Relaxed structures from a DFT study of these cases:
- a Si dangling bond (backed by three C) with added SH near the interface of SiO2 on the polar faces of 4H-SiC (model 3)
- a Si dangling bond (backed by three C) near the interface of SiO2 on the polar faces of 4H-SiC (model 3)

They can include metastable forms and reference structures, such as a clean host or a free molecule. Learned potentials proposed many of the starting structures, and made any amorphous part.

A periodic cell (C91H8O62SSi119, charge +2), relaxed in r2SCAN:
281
Lattice="11.0972 0 0 -0.4268 11.089 0 -0.2774 0.1456 26.3739" pbc="T T T"
C 4.124 4.501 0.59
C 3.275 7.492 0.57
C 0.034 0.05 0.73
C 8.029 0.788 0.654
C 5.029 1.529 0.678
C 1.964 2.168 0.716
C 10.13 3.009 0.71
C 7.134 3.763 0.664
C 1.158 5.217 0.723
C 6.31 6.71 0.741
C 5.508 9.648 0.658
C 9.297 5.966 0.774
C 0.332 8.172 0.767
C 8.507 8.981 0.794
C 2.419 10.424 0.809
Si 3.722 2.764 1.217
Si 2.867 5.745 1.249
Si 9.758 1.264 1.259
Si 6.738 2.031 1.291
Si 0.714 3.505 1.324
Si 8.841 4.245 1.304
Si 5.849 4.984 1.287
Si -0.111 6.456 1.349
Si 8.023 7.205 1.323
Si 5.01 7.946 1.282
Si 4.196 10.89 1.267
Si 2.022 8.653 1.357
Si 10.219 9.443 1.389
Si 7.168 10.188 1.351
Si 1.601 0.541 1.613
C 3.721 2.761 3.147
C 9.73 1.274 3.185
C 6.726 2.02 3.184
C 0.75 3.495 3.21
C 8.856 4.235 3.2
C 5.859 4.981 3.18
C 2.885 5.733 3.163
C -0.095 6.459 3.233
C 8.017 7.215 3.212
C 5.01 7.941 3.182
C 2.04 8.671 3.242
C 7.166 10.161 3.225
C 4.169 10.889 3.183
C 10.177 9.424 3.266
C 1.613 0.543 3.397
Si 6.3 0.299 3.835
Si 8.435 2.51 3.824
Si 5.437 3.258 3.805
Si 2.46 4.005 3.816
Si 10.561 4.739 3.848
Si 7.574 5.476 3.824
Si 4.584 6.218 3.818
Si 6.721 8.432 3.835
Si 3.744 9.17 3.847
Si 3.345 1.05 3.872
Si 0.305 1.795 3.897
Si 1.61 6.945 3.858
Si 9.721 7.696 3.866
Si 0.763 9.885 3.937
Si 8.874 10.652 3.861
C 6.302 0.292 5.729
C 8.438 2.511 5.723
C 5.443 3.255 5.706
C 2.464 4 5.72
C 10.575 4.739 5.74
C 7.579 5.475 5.721
C 4.588 6.216 5.717
C 6.723 8.426 5.731
C 3.741 9.172 5.743
C 3.331 1.045 5.758
C 0.322 1.788 5.775
C 1.613 6.951 5.75
C 9.721 7.694 5.757
C 0.762 9.9 5.808
C 8.871 10.646 5.753
Si 6.726 2.019 6.341
Si 8.866 4.242 6.349
Si 5.868 4.982 6.342
Si 1.615 0.552 6.398
Si 9.715 1.283 6.377
Si 3.744 2.771 6.361
Si 0.761 3.514 6.379
Si 2.892 5.719 6.368
Si -0.091 6.463 6.382
Si 8.01 7.199 6.362
Si 5.017 7.933 6.364
Si 2.045 8.667 6.403
Si 10.146 9.413 6.407
Si 7.158 10.146 6.364
Si 4.174 10.891 6.374
C 6.721 2.02 8.223
C 3.734 2.774 8.243
C 8.872 4.25 8.231
C 5.863 4.987 8.229
C 8.014 7.203 8.246
C 1.607 0.555 8.29
C 9.716 1.281 8.251
C 0.763 3.515 8.268
C 2.883 5.724 8.259
C -0.09 6.475 8.273
C 5.01 7.932 8.253
C 2.035 8.674 8.291
C 10.145 9.419 8.297
C 7.157 10.14 8.251
C 4.163 10.891 8.256
Si 7.158 3.752 8.834
Si 10.993 0.057 8.928
Si 8.01 0.78 8.861
Si 5.005 1.534 8.869
Si 2.044 2.282 8.919
Si 10.149 3.003 8.875
Si 4.156 4.487 8.888
Si 1.183 5.239 8.916
Si 9.302 5.98 8.883
Si 6.311 6.711 8.87
Si 3.309 7.435 8.923
Si 0.333 8.193 8.947
Si 8.445 8.914 8.921
Si 5.446 9.655 8.883
Si 2.46 10.399 8.915
C 8 0.772 10.73
C 7.16 3.759 10.696
C 6.317 6.719 10.748
C -0.115 0.071 10.833
C 4.991 1.537 10.75
C 2.044 2.293 10.823
C 10.147 2.998 10.751
C 4.144 4.492 10.78
C 1.173 5.246 10.817
C 9.316 5.988 10.769
C 3.295 7.433 10.829
C 8.453 8.909 10.834
C 5.44 9.651 10.765
C 2.452 10.406 10.806
C 0.333 8.211 10.866
Si 6.717 2.028 11.288
Si 8.874 4.254 11.32
Si 5.87 4.992 11.317
Si 1.604 0.565 11.441
Si 9.661 1.301 11.43
Si 0.735 3.522 11.423
Si 8.02 7.166 11.449
Si 5.016 7.923 11.399
Si 7.147 10.144 11.394
Si 4.166 10.895 11.393
Si 3.758 2.785 11.476
Si 2.869 5.706 11.489
Si -0.094 6.485 11.482
Si 2.045 8.699 11.501
Si 10.145 9.447 11.516
C 6.716 2.004 13.094
C 8.905 4.261 13.138
C 5.857 4.993 13.13
C 1.611 0.596 13.315
C 9.613 1.311 13.344
C 0.709 3.523 13.297
C 5.021 7.885 13.265
C 7.134 10.118 13.264
C 4.187 10.886 13.268
C 3.795 2.785 13.45
C 2.865 5.676 13.442
C -0.071 6.496 13.411
C 8.029 7.121 13.381
C 2.078 8.721 13.431
C 10.155 9.484 13.469
Si 6.312 0.343 13.781
Si 0.239 1.8 13.849
Si 3.361 1.029 13.924
Si 8.277 2.666 13.873
Si 5.646 3.308 13.904
Si 10.507 4.759 13.919
Si 7.532 5.271 13.902
Si 4.631 6.146 13.887
Si 6.725 8.367 13.858
Si 9.708 7.723 14.032
Si 3.847 9.17 13.975
Si 8.765 10.686 14.008
Si 2.385 3.915 14.063
Si 1.652 6.997 14.063
Si 0.813 10.006 14.064
C 7.159 3.736 15.121
O 6.41 0.573 15.391
O 3.427 0.833 15.539
O 0.107 1.833 15.457
O 10.211 4.761 15.54
O 4.863 5.937 15.49
O 6.648 8.258 15.47
O 4.197 9.161 15.602
O 8.432 10.757 15.628
O 2.049 3.615 15.684
O 1.798 7.168 15.692
O 1.02 10.236 15.713
H 7.164 3.727 16.206
S 9.581 7.844 16.166
H 10.589 8.73 16.28
Si 1.018 2.616 16.539
Si 5.516 8.763 16.514
Si 7.078 11.138 16.465
Si 2.421 0.15 16.608
Si 10.517 4.83 17.137
Si 4.724 6.043 17.096
O 1.721 1.42 17.348
Si 1.873 6.706 17.25
O 6.28 9.97 17.279
O 7.872 1.238 17.468
O -0.006 3.366 17.53
O 0.627 5.783 17.521
O 3.194 5.836 17.506
O 5.186 7.546 17.519
O 5.547 4.873 17.819
O 2.747 10.501 17.812
O 9.334 5.394 18.084
O 1.82 7.826 18.41
Si 7.593 1.671 18.981
O 7.036 3.182 19.06
Si 5.721 4.103 19.234
O 10.512 7.608 19.422
Si 2.591 10.507 19.431
Si 9.637 6.223 19.474
O 4.457 3.169 19.628
O 6.533 0.663 19.698
Si 0.908 8.196 19.714
O 8.997 1.599 19.784
O 1.157 9.809 19.817
O 3.833 9.582 19.927
O 8.185 6.634 20.029
O 3.082 0.914 20.062
O 5.958 5.216 20.38
O 10.453 5.156 20.398
O 5.903 7.87 20.517
Si 3.853 2.165 20.761
Si 6.777 6.543 20.804
Si 4.784 8.913 21.05
O 1.364 7.613 21.166
Si 6.281 0.583 21.311
Si 9.052 1.681 21.389
O 5.039 1.544 21.678
O 2.921 3.02 21.763
O 5.568 10.147 21.774
O 9.392 3.178 21.852
Si 10.361 4.466 21.852
O 10.146 0.661 21.997
O 7.616 1.197 21.997
O 2.774 5.67 22.099
O 3.83 8.088 22.056
Si 2.47 7.251 22.287
O 7.119 6.393 22.388
O 0.687 4.085 22.488
Si 2.289 4.22 22.628
O 9.663 5.547 22.812
O 8.736 9.634 23.242
Si 8.271 6 23.436
Si 9.504 11.049 23.422
O 2.015 7.584 23.854
O -0.121 10.995 24.103
O 2.707 4.172 24.217
O 8.682 7.28 24.321
Si 8.061 8.737 24.405
O 9.054 0.82 24.471
O 7.773 4.93 24.517
O 6.454 8.615 24.521
O 5.283 4.117 24.602
O 7.168 2.435 24.652
O 3.955 9.119 24.678
O 5.964 11.109 24.654
O 4.093 6.404 24.753
Si 3.175 7.727 25.021
Si 3.922 4.818 25.085
Si 7.605 0.991 25.165
Si 6.766 3.878 25.177
Si 5.387 9.678 25.166
Si 0.805 0.383 25.542
O 1.384 1.956 25.703
O 8.543 9.441 25.78
O 1.767 10.587 25.785
H 4.76 1.656 25.953
H 9.884 3.18 25.985
H 0.828 5.355 25.997
H 6.052 6.854 26.019
H 0.049 8.327 26.043
H 9.052 6.129 26.059

A periodic cell (C91H8O62SSi119, charge +3, net moment 1 μB), relaxed in r2SCAN:
281
Lattice="11.0972 0 0 -0.4268 11.089 0 -0.2774 0.1456 26.3739" pbc="T T T"
C 4.129 4.503 0.586
C 3.276 7.498 0.568
C 0.028 0.045 0.728
C 8.03 0.785 0.652
C 5.035 1.531 0.672
C 1.979 2.147 0.698
C 10.133 3.003 0.707
C 7.138 3.763 0.66
C 1.165 5.207 0.719
C 6.312 6.709 0.738
C 5.51 9.647 0.656
C 9.3 5.963 0.771
C 0.332 8.171 0.76
C 8.504 8.977 0.79
C 2.425 10.443 0.79
Si 3.735 2.768 1.215
Si 2.872 5.744 1.248
Si 9.749 1.262 1.26
Si 6.744 2.032 1.287
Si 0.706 3.504 1.33
Si 8.842 4.244 1.302
Si 5.854 4.984 1.284
Si -0.11 6.45 1.347
Si 8.024 7.202 1.319
Si 5.014 7.945 1.279
Si 7.17 10.185 1.348
Si 4.211 10.892 1.266
Si 2.015 8.644 1.357
Si 10.211 9.433 1.388
Si 1.578 0.532 1.623
C 3.72 2.76 3.142
C 9.729 1.273 3.184
C 6.727 2.02 3.181
C 0.751 3.491 3.209
C 8.858 4.234 3.198
C 5.86 4.98 3.177
C 2.885 5.732 3.16
C -0.094 6.458 3.23
C 8.017 7.214 3.21
C 5.01 7.941 3.18
C 2.038 8.675 3.236
C 7.165 10.16 3.223
C 4.169 10.89 3.179
C 10.175 9.423 3.264
C 1.61 0.541 3.399
Si 6.301 0.299 3.832
Si 8.434 2.51 3.822
Si 5.439 3.257 3.802
Si 2.462 4.004 3.814
Si 10.56 4.738 3.846
Si 7.574 5.475 3.821
Si 4.586 6.217 3.816
Si 6.722 8.431 3.833
Si 3.747 9.17 3.843
Si 3.346 1.05 3.868
Si 0.301 1.793 3.899
Si 1.611 6.943 3.854
Si 9.72 7.693 3.864
Si 0.76 9.882 3.937
Si 8.873 10.651 3.859
C 6.302 0.292 5.727
C 8.438 2.51 5.722
C 5.442 3.254 5.704
C 2.463 3.999 5.718
C 10.575 4.738 5.739
C 7.579 5.474 5.72
C 4.588 6.215 5.715
C 1.613 6.951 5.747
C 6.723 8.425 5.729
C 3.74 9.171 5.74
C 3.33 1.044 5.755
C 0.321 1.787 5.776
C 9.721 7.692 5.756
C 0.761 9.899 5.807
C 8.87 10.645 5.752
Si 6.725 2.018 6.339
Si 8.867 4.241 6.347
Si 5.869 4.98 6.339
Si 1.615 0.551 6.396
Si 9.714 1.282 6.375
Si 3.745 2.77 6.359
Si 0.762 3.513 6.377
Si 2.892 5.718 6.365
Si -0.091 6.463 6.379
Si 8.01 7.197 6.359
Si 5.017 7.932 6.361
Si 2.046 8.666 6.401
Si 10.145 9.411 6.405
Si 7.158 10.144 6.361
Si 4.174 10.89 6.372
C 6.72 2.02 8.222
C 3.733 2.773 8.242
C 8.872 4.25 8.23
C 5.862 4.986 8.228
C 8.014 7.203 8.245
C 7.156 10.139 8.249
C 1.606 0.555 8.289
C 9.715 1.281 8.251
C 0.762 3.515 8.268
C 2.882 5.724 8.258
C -0.09 6.475 8.271
C 5.009 7.932 8.252
C 2.035 8.674 8.29
C 10.145 9.419 8.296
C 4.162 10.891 8.254
Si 7.159 3.751 8.833
Si 10.993 0.056 8.927
Si 8.009 0.779 8.86
Si 5.005 1.532 8.868
Si 2.044 2.281 8.918
Si 10.149 3.002 8.874
Si 4.156 4.486 8.888
Si 1.184 5.238 8.916
Si 9.303 5.979 8.882
Si 6.312 6.709 8.868
Si 3.309 7.434 8.922
Si 0.333 8.193 8.946
Si 8.445 8.913 8.92
Si 5.446 9.653 8.882
Si 2.46 10.398 8.915
C 7.998 0.773 10.73
C 7.158 3.76 10.695
C 6.315 6.72 10.748
C 10.98 0.073 10.833
C 4.989 1.538 10.75
C 2.042 2.294 10.824
C 10.145 2.998 10.751
C 4.141 4.494 10.78
C 1.172 5.247 10.817
C 9.315 5.989 10.768
C 3.293 7.434 10.83
C 8.451 8.91 10.833
C 5.437 9.651 10.764
C 2.45 10.407 10.806
C 0.332 8.213 10.865
Si 6.713 2.031 11.289
Si 8.87 4.256 11.322
Si 5.866 4.994 11.318
Si 1.601 0.568 11.444
Si 9.657 1.303 11.433
Si 0.731 3.525 11.426
Si 8.017 7.168 11.45
Si 5.013 7.925 11.4
Si 7.143 10.146 11.396
Si 4.163 10.897 11.396
Si 3.755 2.788 11.48
Si 2.866 5.709 11.493
Si -0.097 6.488 11.483
Si 2.043 8.702 11.503
Si 10.143 9.449 11.517
C 6.714 2.005 13.095
C 8.904 4.261 13.14
C 5.856 4.993 13.13
C 1.609 0.598 13.317
C 9.611 1.311 13.345
C 0.707 3.525 13.298
C 5.019 7.885 13.266
C 7.133 10.118 13.265
C 4.186 10.887 13.27
C 2.863 5.676 13.445
C -0.07 6.496 13.414
C 8.028 7.12 13.381
C 2.077 8.724 13.432
C 3.794 2.786 13.452
C 10.154 9.486 13.469
Si 6.309 0.345 13.787
Si 3.358 1.031 13.931
Si 0.235 1.803 13.856
Si 8.27 2.67 13.881
Si 5.642 3.311 13.911
Si 10.503 4.761 13.927
Si 7.528 5.272 13.909
Si 4.628 6.147 13.894
Si 6.722 8.369 13.863
Si 9.703 7.727 14.031
Si 3.846 9.172 13.981
Si 8.76 10.687 14.014
Si 2.382 3.917 14.071
Si 1.652 7.003 14.07
Si 0.812 10.01 14.071
C 7.153 3.739 15.126
O 6.418 0.575 15.394
O 3.424 0.83 15.542
O 0.101 1.838 15.462
O 10.2 4.769 15.544
O 4.865 5.936 15.492
O 6.652 8.255 15.474
O 4.202 9.162 15.603
O 8.432 10.745 15.632
O 2.045 3.615 15.687
O 1.794 7.179 15.695
O 1.016 10.237 15.716
H 7.157 3.731 16.211
S 9.577 7.851 16.171
H 10.592 8.731 16.285
Si 1.014 2.616 16.547
Si 5.517 8.761 16.521
Si 7.081 11.137 16.474
Si 2.42 0.149 16.617
Si 10.511 4.831 17.145
Si 4.723 6.039 17.102
Si 1.873 6.709 17.255
O 6.282 9.969 17.281
O 1.717 1.42 17.351
O 7.881 1.238 17.469
O -0.009 3.37 17.534
O 0.62 5.792 17.509
O 3.19 5.831 17.499
O 5.183 7.544 17.521
O 5.547 4.87 17.82
O 2.746 10.498 17.815
O 9.329 5.405 18.084
O 1.822 7.825 18.414
Si 7.599 1.673 18.984
O 7.04 3.182 19.054
Si 5.724 4.101 19.237
O 10.512 7.611 19.419
Si 2.593 10.506 19.438
Si 9.635 6.227 19.48
O 4.46 3.167 19.627
O 6.542 0.662 19.698
Si 0.907 8.198 19.718
O 9.005 1.605 19.784
O 1.158 9.809 19.821
O 3.836 9.582 19.928
O 8.185 6.639 20.036
O 3.084 0.914 20.064
O 5.962 5.214 20.381
O 10.455 5.156 20.395
O 5.899 7.867 20.521
Si 3.858 2.163 20.763
Si 6.776 6.542 20.808
Si 4.785 8.914 21.054
O 1.36 7.609 21.168
Si 6.287 0.582 21.311
Si 9.058 1.685 21.389
O 5.046 1.544 21.678
O 2.927 3.02 21.766
O 5.572 10.146 21.777
O 9.396 3.18 21.857
Si 10.365 4.468 21.85
O 10.153 0.663 21.997
O 7.625 1.194 21.999
O 2.781 5.672 22.102
O 3.826 8.095 22.062
Si 2.47 7.252 22.285
O 7.119 6.391 22.393
O 0.691 4.087 22.487
Si 2.293 4.221 22.624
O 9.67 5.553 22.809
O 8.727 9.632 23.238
Si 8.277 5.999 23.433
Si 9.499 11.044 23.412
O 2.014 7.583 23.856
O -0.124 10.978 24.103
O 2.709 4.172 24.218
O 8.682 7.279 24.325
Si 8.057 8.733 24.402
O 9.063 0.816 24.475
O 7.785 4.927 24.518
O 6.45 8.611 24.521
O 5.289 4.118 24.6
O 7.174 2.434 24.651
O 3.948 9.127 24.683
O 5.967 11.108 24.653
O 4.099 6.407 24.755
Si 3.178 7.727 25.013
Si 3.928 4.82 25.078
Si 7.609 0.989 25.159
Si 6.773 3.879 25.171
Si 5.387 9.679 25.16
Si 0.776 0.376 25.54
O 1.406 1.944 25.71
O 8.541 9.441 25.777
O 1.781 10.631 25.792
H 4.769 1.658 25.947
H 9.884 3.178 25.982
H 0.832 5.344 25.994
H 6.053 6.854 26.016
H 0.045 8.32 26.036
H 9.052 6.127 26.056

A periodic cell (C91H8O62SSi119, charge +4), relaxed in r2SCAN:
281
Lattice="11.0972 0 0 -0.4268 11.089 0 -0.2774 0.1456 26.3739" pbc="T T T"
C 8.029 0.784 0.646
C 4.131 4.507 0.581
C 3.279 7.504 0.563
C 0.028 0.04 0.721
C 5.037 1.534 0.665
C 1.989 2.128 0.679
C 10.138 3 0.701
C 7.14 3.763 0.655
C 1.17 5.204 0.712
C 6.311 6.709 0.732
C 5.512 9.648 0.651
C 9.302 5.962 0.764
C 0.333 8.168 0.753
C 8.505 8.974 0.776
C 2.431 10.449 0.771
Si 3.739 2.777 1.214
Si 2.873 5.749 1.249
Si 9.742 1.261 1.261
Si 6.745 2.036 1.285
Si 0.696 3.514 1.337
Si 8.838 4.247 1.301
Si 5.854 4.987 1.282
Si -0.115 6.451 1.347
Si 8.019 7.202 1.317
Si 5.013 7.949 1.279
Si 7.167 10.188 1.346
Si 4.214 10.898 1.266
Si 2.01 8.643 1.359
Si 10.205 9.431 1.388
Si 1.563 0.53 1.626
C 3.721 2.76 3.137
C 9.731 1.271 3.181
C 6.728 2.019 3.178
C 0.756 3.488 3.205
C 8.861 4.232 3.194
C 5.862 4.979 3.174
C 2.887 5.734 3.158
C -0.091 6.457 3.226
C 8.019 7.213 3.205
C 5.012 7.941 3.177
C 2.04 8.677 3.232
C 7.168 10.158 3.219
C 4.17 10.89 3.176
C 10.176 9.421 3.26
C 1.612 0.539 3.396
Si 6.303 0.298 3.832
Si 8.434 2.509 3.824
Si 5.441 3.258 3.802
Si 2.466 4.006 3.816
Si 10.558 4.74 3.848
Si 7.574 5.475 3.823
Si 4.588 6.218 3.817
Si 6.722 8.43 3.833
Si 3.749 9.171 3.844
Si 3.349 1.05 3.868
Si 0.299 1.792 3.902
Si 1.612 6.943 3.856
Si 9.719 7.692 3.865
Si 0.758 9.88 3.941
Si 8.872 10.649 3.861
C 6.303 0.29 5.725
C 8.439 2.51 5.72
C 5.443 3.254 5.702
C 2.465 3.999 5.716
C 10.577 4.737 5.737
C 7.581 5.473 5.718
C 4.589 6.214 5.713
C 1.614 6.952 5.746
C 6.724 8.424 5.728
C 3.741 9.171 5.739
C 3.33 1.044 5.753
C 0.322 1.787 5.774
C 9.722 7.692 5.754
C 0.762 9.899 5.807
C 8.871 10.644 5.751
Si 6.726 2.018 6.338
Si 8.867 4.24 6.347
Si 5.869 4.98 6.338
Si 1.616 0.551 6.397
Si 9.714 1.281 6.375
Si 3.746 2.77 6.358
Si 0.763 3.513 6.378
Si 2.894 5.719 6.365
Si -0.09 6.464 6.379
Si 8.011 7.197 6.359
Si 5.018 7.932 6.361
Si 2.047 8.667 6.402
Si 10.145 9.411 6.406
Si 7.158 10.144 6.361
Si 4.175 10.89 6.371
C 6.721 2.018 8.221
C 3.734 2.773 8.241
C 8.873 4.249 8.23
C 5.863 4.985 8.227
C 8.015 7.202 8.245
C 7.157 10.138 8.249
C 1.607 0.554 8.289
C 9.716 1.28 8.251
C 0.763 3.514 8.267
C 2.883 5.723 8.258
C -0.088 6.474 8.271
C 5.01 7.931 8.251
C 2.036 8.673 8.29
C 10.146 9.418 8.296
C 4.163 10.89 8.254
Si 7.16 3.749 8.832
Si 10.994 0.055 8.927
Si 8.01 0.777 8.859
Si 5.007 1.531 8.867
Si 2.045 2.28 8.918
Si 10.151 3.001 8.873
Si 4.157 4.485 8.887
Si 1.185 5.238 8.915
Si 9.305 5.978 8.881
Si 6.313 6.708 8.867
Si 3.31 7.433 8.922
Si 0.334 8.192 8.945
Si 8.446 8.912 8.92
Si 5.447 9.652 8.881
Si 2.462 10.397 8.914
C 7.997 0.772 10.73
C 7.158 3.76 10.695
C 6.316 6.72 10.748
C 10.98 0.073 10.834
C 4.988 1.538 10.75
C 2.042 2.295 10.824
C 10.145 2.998 10.752
C 4.141 4.494 10.78
C 1.172 5.247 10.817
C 9.315 5.989 10.768
C 3.292 7.434 10.83
C 8.452 8.909 10.833
C 5.436 9.651 10.764
C 2.449 10.408 10.806
C 0.331 8.213 10.865
Si 6.712 2.033 11.29
Si 8.868 4.257 11.322
Si 5.865 4.995 11.319
Si 1.6 0.57 11.446
Si 9.655 1.303 11.434
Si 0.73 3.526 11.428
Si 5.011 7.926 11.402
Si 7.141 10.146 11.397
Si 4.161 10.898 11.398
Si 3.754 2.789 11.482
Si 2.864 5.71 11.495
Si -0.098 6.49 11.486
Si 8.016 7.169 11.451
Si 2.042 8.703 11.505
Si 10.142 9.45 11.519
C 6.714 2.004 13.096
C 8.905 4.259 13.14
C 5.857 4.992 13.131
C 1.609 0.599 13.318
C 9.61 1.31 13.346
C 0.707 3.524 13.299
C 5.019 7.882 13.267
C 7.132 10.116 13.266
C 4.186 10.886 13.27
C 2.863 5.675 13.445
C -0.068 6.496 13.415
C 8.03 7.118 13.382
C 2.078 8.724 13.432
C 3.795 2.786 13.453
C 10.155 9.488 13.47
Si 6.307 0.345 13.793
Si 3.356 1.031 13.937
Si 0.232 1.805 13.863
Si 8.264 2.675 13.89
Si 5.64 3.312 13.918
Si 10.5 4.763 13.935
Si 7.525 5.273 13.917
Si 4.626 6.148 13.901
Si 6.719 8.369 13.87
Si 9.7 7.73 14.041
Si 3.845 9.174 13.987
Si 8.756 10.688 14.021
Si 2.379 3.919 14.079
Si 1.651 7.006 14.077
Si 0.811 10.012 14.078
C 7.149 3.743 15.131
O 6.42 0.577 15.396
O 3.424 0.828 15.546
O 0.098 1.84 15.466
O 10.193 4.767 15.547
O 4.866 5.932 15.495
O 6.65 8.251 15.478
O 4.204 9.162 15.605
O 8.431 10.742 15.636
O 2.042 3.613 15.689
O 1.796 7.183 15.697
O 1.015 10.238 15.718
H 7.152 3.735 16.217
S 9.574 7.85 16.176
H 10.589 8.732 16.291
Si 5.517 8.76 16.529
Si 7.08 11.138 16.482
Si 2.42 0.149 16.625
Si 1.011 2.616 16.555
Si 4.721 6.036 17.109
Si 10.506 4.831 17.151
Si 1.872 6.709 17.259
O 6.281 9.968 17.285
O 1.717 1.42 17.354
O 7.882 1.241 17.471
O -0.013 3.371 17.538
O 0.615 5.795 17.5
O 3.187 5.827 17.497
O 5.179 7.542 17.525
O 5.546 4.868 17.822
O 2.747 10.496 17.82
O 9.324 5.407 18.085
O 1.821 7.825 18.416
Si 7.6 1.675 18.987
O 7.039 3.183 19.057
Si 5.723 4.1 19.242
O 10.509 7.611 19.417
Si 2.592 10.505 19.443
Si 9.632 6.229 19.483
O 4.458 3.166 19.63
O 6.546 0.66 19.701
Si 0.903 8.199 19.718
O 9.007 1.611 19.784
O 1.155 9.81 19.823
O 3.834 9.58 19.932
O 8.183 6.639 20.041
O 3.085 0.913 20.069
O 5.959 5.213 20.385
O 10.454 5.155 20.393
O 5.896 7.866 20.524
Si 3.86 2.161 20.766
Si 6.772 6.542 20.81
Si 4.784 8.914 21.057
O 1.357 7.607 21.167
Si 6.29 0.58 21.313
Si 9.058 1.689 21.388
O 5.051 1.544 21.681
O 2.93 3.016 21.773
Si 10.365 4.468 21.848
O 5.571 10.146 21.782
O 9.393 3.183 21.863
O 10.159 0.669 21.994
O 7.63 1.187 22.003
O 2.783 5.671 22.105
O 3.824 8.097 22.069
Si 2.468 7.251 22.28
O 7.116 6.394 22.396
O 0.69 4.086 22.488
Si 2.292 4.22 22.62
O 9.674 5.556 22.809
O 8.721 9.631 23.231
Si 8.28 6 23.428
Si 9.497 11.041 23.4
O 2.011 7.58 23.856
O -0.124 10.963 24.096
O 2.705 4.175 24.22
O 8.683 7.279 24.327
Si 8.053 8.73 24.391
O 9.072 0.81 24.479
O 7.791 4.932 24.521
O 6.447 8.611 24.521
O 7.182 2.436 24.647
O 5.29 4.117 24.598
O 5.968 11.112 24.65
O 3.942 9.135 24.684
O 4.106 6.411 24.757
Si 3.179 7.729 25
Si 7.613 0.99 25.148
Si 3.929 4.822 25.066
Si 6.776 3.881 25.16
Si 5.385 9.683 25.15
Si 0.769 0.365 25.529
O 1.421 1.933 25.712
O 8.54 9.437 25.772
O 1.793 10.648 25.788
H 4.77 1.662 25.939
H 9.888 3.178 25.976
H 0.836 5.339 25.987
H 9.051 6.129 26.048
H 6.052 6.856 26.01
H 0.044 8.318 26.028
